Calculated properties

C1 Hf1 N1 Zr1 [P3m1] ((4+4) SL) was studied in DFT-PBE (remark: doubtful: it includes the strain energy of another functional's geometry), where its ΔEf equals -1.33 eV per atom.
N6 Nb5 Ta1 [P-62m] was studied in DFT-PBEsol, where its ΔEf equals -1.35 eV per atom.
Al2SbAs [P-4m2] (2 + 2 superlattice) was studied in DFT-PBE, where its ΔEf equals -0.30 eV per atom.
ordered ScTa0.5Nb0.5O4 [P-1] ((2+2) SL) was studied in MACE-MPA-0 (machine-learned potential), where its ΔEf equals -3.28 eV per atom.
Within PET-OMat-S (machine-learned potential), γ-MoNi3 is found to have a ΔEf of -0.10 eV per atom.
Rb1 S1 Se1 Yb1 [R3m] was studied in PBEsol+D3(BJ) (remark: doubtful: it includes the strain energy of another functional's geometry), where its ΔEf equals -1.42 eV per atom.
Within DFT-PBE, Sn2ZrRuO6 [R3m] is found to have a ΔEf of -1.68 eV per atom.
B4 Co1 Fe1 Pt2 [Pm] was studied in vdW-DF-cx (remark: doubtful: it includes the strain energy of another functional's geometry), where its ΔEf equals -0.21 eV per atom.